DFT results

crystal; symmetry; functional; result
Mg3 Mn2 S7 Tl4; P3m1; r2SCAN meta-GGA; "ρ 5.28 g/cm^3; signed distance to the hull of all other phases (positive above) 55 meV/atom; cohesive energy Ec 3.56 eV atom⁻¹"
Fe1 Mg1 O3; R3; r2SCAN meta-GGA; "ρ 4.42 g/cm^3; signed distance to the hull of all other phases (positive above) 29 meV/atom; cohesive energy Ec 5.01 eV atom⁻¹"
Ac1 Te2 Tl1; Fm-3m; optB88-vdW; ρ 8.47 g/cm^3
H3 N1 Na1 O3 P1; P63; r2SCAN meta-GGA; "ρ 2.31 g/cm^3; signed distance to the hull of all other phases (positive above) -19 meV/atom; cohesive energy Ec 4.29 eV atom⁻¹"